With ωB97X-D3(BJ), we obtain for the vapor-phase protolysis VOCl$_3$ + HN(CH$_3$)$_2$ -> VO(N(CH$_3$)$_2$)Cl$_2$ + HCl a d(V-Cl) for the reacting bond of reactant 1 of 2.12 Å, a Mayer bond order (MBO) of the reactive V–Cl bond in the first reactant of 1.12, a q$_{Hirshfeld}$(V) in the first reactant of 0.45 e, an internuclear distance of the reacting H–N bond in the second reactant of 1.01 Å and a MBO of the reacting H–N bond in reactant 2 of 0.98.